{"compound": "orthorhombic vanadium pentoxide", "space_group": "Pmmn", "system": "2D sheet, layer count 2", "method": "r2SCAN+rVV10", "electron effective mass [electron masses]": 2.24}
{"compound": "LuGaO₃", "space_group": "R3c", "method": "DFT (PBE)", "electron effective mass [electron masses]": 0.35}